Calculated properties

Formula; Case; Method; Remark; Result
a-InGaO (In:Ga = 2:1); O atom (bonded to 2 In and 1 Ga at 1.88 to 2.14 Å), non-defective cell, melt-quench realization 2; r2SCAN; "such values missed their lab check; a learned potential made the glass"; "¹⁷O quadrupole coupling C_Q (eQV_zz/h) 5.98 MHz; asymmetry parameter η of the electric field gradient tensor 0.28"
a-InZnO (In:Zn = 1:1); O atom (bonded to 2 In and 2 Zn at 1.89 to 2.15 Å), non-defective cell, melt-quench realization 4; HSE06 on r²SCAN geometries; "such values missed their lab check; a learned potential made the glass"; ¹⁷O quadrupole coupling C_Q (eQV_zz/h) 1.75 MHz
amorphous In-Ga-Zn-O (In:Ga:Zn = 5:1:6); "O atom (bonded to 2 In and 2 Zn; 3.49 Å from the defect) at an O vacancy (charge +2; the missing O was bonded to 3 In; nearest metals In at 2.3 Å, In at 2.5 Å, In at 3.0 Å, In at 3.2 Å and In at 3.3 Å)"; HSE06 on r²SCAN geometries; "such values missed their lab check; a learned potential made the glass; includes a lasting rearrangement of the glass"; ¹⁷O quadrupole coupling C_Q (eQV_zz/h) -1.78 MHz
amorphous In-Ga-Zn oxide (In:Ga:Zn = 2:1:1); "O atom (bonded to 2 In and 1 Zn; 3.82 Å from the defect) at interstitial H (charge -1; as H on metal; nearest metals In at 1.9 Å, In at 1.9 Å, In at 2.9 Å, Zn at 3.3 Å and Ga at 3.4 Å)"; r2SCAN; "such values missed their lab check; a learned potential made the glass; usually not the lowest form at this charge; the sign means little, as η is near 1"; "¹⁷O quadrupole coupling C_Q (eQV_zz/h) -5.13 MHz; asymmetry parameter η of the electric field gradient tensor 0.90"
a-GaZnO (Ga:Zn = 1:1); "O atom (bonded to 2 Ga and 2 Zn; 3.17 Å from the defect) at interstitial H (charge -1; as a hydroxyl; nearest metals Ga at 2.4 Å, Ga at 2.5 Å, Zn at 2.5 Å, Ga at 2.7 Å and Ga at 2.9 Å)"; HSE06 on r²SCAN geometries; "such values missed their lab check; a learned potential made the glass; metals trap two of the electrons, and in HSE06 such forms are almost never as stable as charge +1; includes a lasting rearrangement of the glass"; ¹⁷O quadrupole coupling C_Q (eQV_zz/h) -3.37 MHz
amorphous In-Ga-Zn-O (In:Ga:Zn = 2:2:1); O atom (bonded to 2 Ga and 1 Zn at 1.83 to 1.93 Å), non-defective cell, melt-quench realization 3; HSE06 on r²SCAN geometries; "such values missed their lab check; a learned potential made the glass"; ¹⁷O quadrupole coupling C_Q (eQV_zz/h) 5.08 MHz
amorphous In-Ga-Zn oxide (In:Ga:Zn = 1:2:1); "O atom (bonded to 2 In and 1 Ga; 3.67 Å from the defect) at an O vacancy (charge +2; the missing O was bonded to 1 In and 2 Ga; nearest metals Ga at 2.1 Å, In at 2.4 Å, Ga at 2.5 Å, Ga at 3.2 Å and Ga at 3.4 Å)"; LAK on r²SCAN geometries; "such values missed their lab check; a learned potential made the glass"; ¹⁷O quadrupole coupling C_Q (eQV_zz/h) 3.50 MHz
amorphous Ga-Zn oxide (Ga:Zn = 1:5); "O atom (bonded to 4 Zn; 3.22 Å from the defect) at an O vacancy holding one H (charge +1; as H on metal; the missing O was bonded to 1 Ga and 2 Zn; nearest metals Ga at 1.9 Å, Zn at 2.0 Å, Zn at 2.6 Å, Zn at 2.8 Å and Zn at 2.9 Å)"; LAK on r²SCAN geometries; "such values missed their lab check; a learned potential made the glass; includes a lasting rearrangement of the glass; the sign means little, as η is near 1"; ¹⁷O quadrupole coupling C_Q (eQV_zz/h) -2.35 MHz
a-InGaZnO4; "O atom (bonded to 2 In, 1 Ga and 1 Zn; 3.02 Å from the defect) at an O vacancy (charge 0; the missing O was bonded to 1 In, 1 Ga and 1 Zn; nearest metals Zn at 1.6 Å, Ga at 1.9 Å, In at 1.9 Å, Ga at 2.6 Å and Ga at 3.0 Å)"; HSE06 on r²SCAN geometries; "such values missed their lab check; a learned potential made the glass"; ¹⁷O quadrupole coupling C_Q (eQV_zz/h) -2.23 MHz
a-In2O3; "O atom (bonded to 4 In; 3.08 Å from the defect) at an O vacancy (charge +2; the missing O was bonded to 3 In; nearest metals In at 2.1 Å, In at 2.1 Å, In at 2.3 Å, In at 3.5 Å and In at 3.6 Å)"; LAK on r²SCAN geometries; "such values missed their lab check; a learned potential made the glass; includes a lasting rearrangement of the glass"; ¹⁷O quadrupole coupling C_Q (eQV_zz/h) 2.26 MHz
amorphous In-Ga-Zn-O (In:Ga:Zn = 1:3:2); O atom (bonded to 3 Ga at 1.86 to 1.99 Å), non-defective cell, melt-quench realization 3; LAK on r²SCAN geometries; "such values missed their lab check; a learned potential made the glass"; ¹⁷O quadrupole coupling C_Q (eQV_zz/h) 4.50 MHz
a-GaZnO (Ga:Zn = 5:1); "O atom (bonded to 3 Ga; 2.94 Å from the defect) at interstitial H (charge -1; as H on metal; nearest metals Ga at 1.6 Å, Ga at 2.1 Å, Ga at 3.0 Å, Ga at 3.1 Å and Zn at 3.3 Å)"; r2SCAN; "such values missed their lab check; a learned potential made the glass; usually not the lowest form at this charge; includes a lasting rearrangement of the glass"; "¹⁷O quadrupole coupling C_Q (eQV_zz/h) 5.68 MHz; asymmetry parameter η of the electric field gradient tensor 0.21"
a-InGaO (In:Ga = 3:1); O atom (bonded to 4 In at 2.14 to 2.30 Å), non-defective cell, melt-quench realization 2; r²SCAN with semicore states; "such values missed their lab check; a learned potential made the glass"; ¹⁷O quadrupole coupling C_Q (eQV_zz/h) 2.38 MHz
amorphous In-Ga-Zn-O (In:Ga:Zn = 3:2:1); "O atom (bonded to 2 Ga; 2.93 Å from the defect) at an O vacancy holding one H (charge -1; as H on metal; the missing O was bonded to 2 In, 1 Ga and 1 Zn; nearest metals Ga at 2.1 Å, In at 2.1 Å, Zn at 2.4 Å, In at 2.5 Å and In at 3.6 Å)"; HSE06 on r²SCAN geometries; "such values missed their lab check; a learned potential made the glass; metals trap two of the electrons, and in HSE06 such forms are almost never as stable as charge +1; includes a lasting rearrangement of the glass"; ¹⁷O quadrupole coupling C_Q (eQV_zz/h) 4.68 MHz
a-GaZnO (Ga:Zn = 2:1); O atom (bonded to 2 Ga and 1 Zn at 1.79 to 2.05 Å), non-defective cell, melt-quench realization 2; r²SCAN with semicore states; "such values missed their lab check; a learned potential made the glass"; ¹⁷O quadrupole coupling C_Q (eQV_zz/h) 4.98 MHz
a-InZnO (In:Zn = 5:1); "O atom (of a hydroxyl; neighbours Zn at 2.03 Å (which has 5 O), In at 2.18 Å (6 O), In at 2.36 Å (6 O); H at 1.000 Å; 1.0 Å from the defect) at interstitial H (charge -1; as a hydroxyl; nearest metals Zn at 2.5 Å, In at 2.6 Å, In at 2.8 Å, In at 2.9 Å and In at 2.9 Å)"; r2SCAN; "such values missed their lab check; a learned potential made the glass; it may ionize in a larger cell; metals trap two of the electrons, and in HSE06 such forms are almost never as stable as charge +1; includes a lasting rearrangement of the glass"; "¹⁷O quadrupole coupling C_Q (eQV_zz/h) -3.67 MHz; asymmetry parameter η of the electric field gradient tensor 0.66"
amorphous In-Ga-Zn oxide (In:Ga:Zn = 4:2:3); "O atom (bonded to 2 In, 1 Ga and 1 Zn; 2.83 Å from the defect) at an O vacancy (charge +2; the missing O was bonded to 4 In; nearest metals In at 2.3 Å, In at 2.3 Å, In at 2.6 Å, In at 2.6 Å and In at 3.3 Å)"; LAK on r²SCAN geometries; "such values missed their lab check; a learned potential made the glass; the sign means little, as η is near 1"; ¹⁷O quadrupole coupling C_Q (eQV_zz/h) -3.14 MHz
amorphous In-Ga-Zn-O (In:Ga:Zn = 10:1:1); O atom (bonded to 4 In at 2.21 to 2.23 Å), non-defective cell, melt-quench realization 4; r2SCAN; "such values missed their lab check; a learned potential made the glass"; "¹⁷O quadrupole coupling C_Q (eQV_zz/h) 2.56 MHz; asymmetry parameter η of the electric field gradient tensor 0.70"
amorphous In-Ga-Zn-O (In:Ga:Zn = 2:3:1); "O atom (bonded to 1 In, 1 Ga and 1 Zn; 3.77 Å from the defect) at an O vacancy (charge 0; the missing O was bonded to 2 In and 1 Ga; nearest metals In at 2.2 Å, In at 2.3 Å, Ga at 2.9 Å, In at 3.0 Å and Zn at 3.4 Å)"; LAK on r²SCAN geometries; "such values missed their lab check; a learned potential made the glass; it may ionize in a larger cell"; ¹⁷O quadrupole coupling C_Q (eQV_zz/h) 5.77 MHz
amorphous In-Ga-Zn-O (In:Ga:Zn = 1:3:6); "O atom (bonded to 1 Ga and 2 Zn; 3.62 Å from the defect) at interstitial H (charge -1; as a hydroxyl; nearest metals Zn at 2.3 Å, Zn at 2.4 Å, Ga at 2.4 Å, Zn at 2.7 Å and Zn at 2.9 Å)"; HSE06 on r²SCAN geometries; "such values missed their lab check; a learned potential made the glass; metals trap two of the electrons, and in HSE06 such forms are almost never as stable as charge +1"; ¹⁷O quadrupole coupling C_Q (eQV_zz/h) 5.83 MHz
a-GaZnO (Ga:Zn = 1:2); O atom (bonded to 4 Zn at 1.94 to 2.12 Å), non-defective cell, melt-quench realization 1; HSE06 on r²SCAN geometries; "such values missed their lab check; a learned potential made the glass"; ¹⁷O quadrupole coupling C_Q (eQV_zz/h) 5.25 MHz
amorphous Ga2O3; "O atom (bonded to 3 Ga; 3.15 Å from the defect) at an O vacancy (charge 0; the missing O was bonded to 3 Ga; nearest metals Ga at 1.6 Å, Ga at 1.6 Å, Ga at 3.0 Å, Ga at 3.1 Å and Ga at 3.8 Å)"; HSE06 on r²SCAN geometries; "such values missed their lab check; a learned potential made the glass"; ¹⁷O quadrupole coupling C_Q (eQV_zz/h) 6.07 MHz
amorphous In-Zn oxide (In:Zn = 1:3); "O atom (bonded to 2 In and 1 Zn; 3.89 Å from the defect) at an O vacancy holding one H (charge +1; as H on metal; the missing O was bonded to 1 In and 3 Zn; nearest metals Zn at 1.9 Å, In at 2.1 Å, Zn at 2.3 Å, Zn at 2.8 Å and Zn at 3.2 Å)"; HSE06 on r²SCAN geometries; "such values missed their lab check; a learned potential made the glass; the sign means little, as η is near 1"; ¹⁷O quadrupole coupling C_Q (eQV_zz/h) 4.08 MHz
amorphous In-Ga-Zn-O (In:Ga:Zn = 3:1:1); "O atom (bonded to 2 In and 1 Ga; 3.84 Å from the defect) at interstitial H (charge +1; as a hydroxyl; nearest metals In at 2.5 Å, Zn at 2.6 Å, In at 2.8 Å, In at 2.8 Å and Zn at 2.8 Å)"; HSE06 on r²SCAN geometries; "such values missed their lab check; a learned potential made the glass; includes a lasting rearrangement of the glass"; ¹⁷O quadrupole coupling C_Q (eQV_zz/h) -3.51 MHz